Calculations on orthorhombic SiGeO4 (Pnc2) with HSE06 yield a theoretical band gap of 5.47 eV.